DFT results

With r²SCAN, we obtain for the (0001) surface plane of NaSc6Hf2N9 in R3m, #160 (remark: may be polar) a surface energy of 0.9 J/m2.
With r²SCAN+rVV10, we obtain for the (310) surface plane of Na2Si2Se5 in Cmcm, #63 a surface energy of 0.3 J/m2.
Calculations on the (130) surface plane of Ca2Ag2InV3O12 in Cc, #9 with r²SCAN (remark: perhaps lowered by a distortion) yield a surface energy of 0.8 J/m2.
With vdW-DF3-opt2, we obtain for the (0001) surface of Al2Zr2Ti2Se4S7 in P-3m1 a surface energy of 0.1 J/m2.